crystal; method; result
Pa (101)/CrN (100) stack; r2SCAN+rVV10; "shortest interfacial contact distance 2.35 Å; interface dipole potential step ΔV -0.120 eV"
Pd₇Se₂ (001)/Ac (110) stack; r2SCAN+rVV10; "shortest interfacial contact distance 2.74 Å; contact potential Vc 2.10 eV"